anatase TiO2 with 1 Ga for Ti and 1 V for Ti in 8 formula units, lowest arrangement found, stress-free, space group P-42m
functional: r2SCAN+rVV10
remark: not checked against measurements
mean titanium–ligand distance: 1.942 angstrom
length of the shortest bond to any titanium atom: 1.911 angstrom
effective coordination number (ECN) of titanium: 5.9
largest deviation of Ti from its ideal lattice site: 0.02 angstrom
mean gallium–ligand distance: 1.969 angstrom
length of the shortest bond to any gallium atom: 1.937 angstrom

anatase TiO2 with 3 Ti replaced by Sc plus 1 Sc interstitial per 16 f.u., lowest-energy configuration found, zero stress, space group P1
functional: r2SCAN+rVV10
remark: not checked against measurements
mean titanium–ligand distance: 1.943 angstrom
length of the shortest bond to any titanium atom: 1.829 angstrom
effective coordination number (ECN) of titanium: 5.6
largest deviation of Ti from its ideal lattice site: 0.20 angstrom
mean scandium–ligand distance: 2.062 angstrom
length of the shortest bond to any scandium atom: 1.988 angstrom

rutile-structured TiO2 with Ti-site co-substitution of 1 Sc and 1 Ta per 16-f.u. supercell, lowest arrangement found, stress-free, space group Fmm2
functional: r2SCAN+rVV10
remark: not checked against measurements; its symmetry isn't settled
mean titanium–ligand distance: 1.957 angstrom
length of the shortest bond to any titanium atom: 1.889 angstrom
effective coordination number (ECN) of titanium: 5.9
largest deviation of Ti from its ideal lattice site: 0.07 angstrom
mean tantalum–ligand distance: 1.972 angstrom
length of the shortest bond to any tantalum atom: 1.949 angstrom

TiO2 in the rutile structure, (100) film strained 50% of the way to the lattice of WO2, space group Pnnm
functional: r2SCAN+rVV10
remark: not checked against measurements; its symmetry isn't settled
mean titanium–ligand distance: 1.946 angstrom
length of the shortest bond to any titanium atom: 1.925 angstrom
effective coordination number (ECN) of titanium: 5.9
largest deviation of Ti from its ideal lattice site: 0.00 angstrom
largest deviation of O from its ideal lattice site: 0.06 angstrom

α-PbO2-type TiO2 with 2 Al for Ti and 2 Cl for O in 8 formula units, lowest arrangement found, stress-free, space group P-1
functional: r2SCAN+rVV10
remark: not checked against measurements; the α-PbO2-type cell is partly reconstructed; the α-PbO2-type cell's phonons weren't tested
mean titanium–ligand distance: 1.919 angstrom
effective coordination number (ECN) of titanium: 4.7
mean aluminum–ligand distance: 1.876 angstrom
effective coordination number (ECN) of aluminum: 5.1

anatase-phase TiO2 with 4 Al substituted for Ti and 2 O atoms removed in a cell of 8 formula units, lowest-energy configuration found, zero stress, space group P1
functional: r2SCAN+rVV10
remark: not checked against measurements; the anatase cell is probably only metastable; the anatase cell is partly reconstructed
mean titanium–ligand distance: 1.885 angstrom
effective coordination number (ECN) of titanium: 4.7
mean aluminum–ligand distance: 1.831 angstrom
effective coordination number (ECN) of aluminum: 4.7

anatase-type TiO2 with Ti-site co-doping by 1 Gd and 1 Ta per 8 formula units, lowest-energy configuration found, zero stress, space group P1
functional: r2SCAN+rVV10
remark: not checked against measurements
mean titanium–ligand distance: 1.938 angstrom
length of the shortest bond to any titanium atom: 1.785 angstrom
effective coordination number (ECN) of titanium: 5.7
largest deviation of Ti from its ideal lattice site: 0.32 angstrom
mean gadolinium–ligand distance: 2.242 angstrom
length of the shortest bond to any gadolinium atom: 2.162 angstrom

rutile-structured TiO2 with Ti-site co-substitution of 1 In and 1 Ta per 8-f.u. supercell, lowest-energy configuration found, zero stress, space group P1
functional: r2SCAN+rVV10
remark: not checked against measurements; functionals give different space groups
mean titanium–ligand distance: 1.954 angstrom
length of the shortest bond to any titanium atom: 1.853 angstrom
effective coordination number (ECN) of titanium: 5.8
largest deviation of Ti from its ideal lattice site: 0.17 angstrom
mean indium–ligand distance: 2.118 angstrom
length of the shortest bond to any indium atom: 2.088 angstrom

anatase-type TiO2 with Ti-site co-doping by 1 Ga and 1 Sb per 8 formula units, most stable ordering identified (P-42m), optimized at zero stress
functional: r2SCAN+rVV10
remark: not checked against measurements
mean titanium–ligand distance: 1.948 angstrom
effective coordination number (ECN) of titanium: 5.9
mean gallium–ligand distance: 1.960 angstrom
effective coordination number (ECN) of gallium: 5.9
mean antimony–ligand distance: 1.975 angstrom
effective coordination number (ECN) of antimony: 6

rutile-type TiO2 with 6 Sn substituted for Ti per 8 formula units, single SQS, zero stress, space group Cm
functional: r2SCAN+rVV10
remark: not checked against measurements
mean titanium–ligand distance: 1.975 angstrom
length of the shortest bond to any titanium atom: 1.920 angstrom
effective coordination number (ECN) of titanium: 5.9
largest deviation of Ti from its ideal lattice site: 0.06 angstrom
mean tin–ligand distance: 2.055 angstrom
length of the shortest bond to any tin atom: 2.026 angstrom

8-formula-unit anatase TiO2 cell containing 2 Nd_Ti and 1 oxygen vacancy (V_O), lowest-energy configuration found, zero stress, space group P1
functional: r2SCAN+rVV10
remark: not checked against measurements; the anatase cell is probably only metastable; the anatase cell is partly reconstructed
mean titanium–ligand distance: 1.881 angstrom
effective coordination number (ECN) of titanium: 4.7
mean neodymium–ligand distance: 2.390 angstrom
effective coordination number (ECN) of neodymium: 6.3

a (100) superlattice of rutile TiO2 and SnO2, 3 and 1 cation planes in turn, stress-free, space group P2
functional: r2SCAN+rVV10
remark: not checked against measurements
mean titanium–ligand distance: 1.961 angstrom
length of the shortest bond to any titanium atom: 1.919 angstrom
effective coordination number (ECN) of titanium: 6
largest deviation of Ti from its ideal lattice site: 0.08 angstrom
mean tin–ligand distance: 2.040 angstrom
length of the shortest bond to any tin atom: 2.025 angstrom